Simulation summary

rhombohedral BiSbSe2S [R3m] | r2SCAN+D3(BJ) (remark: doubtful: it includes the strain energy of another functional's geometry) | enthalpy of mixing ΔH_mix from the R3m end members BiSbS3 and BiSbSe3: 15.20 meV per atom
BiSbSeS2 [R3m] | r2SCAN+D3(BJ) (remark: doubtful: it includes the strain energy of another functional's geometry) | enthalpy of mixing ΔH_mix from the R3m end members BiSbS3 and BiSbSe3: -11.28 meV per atom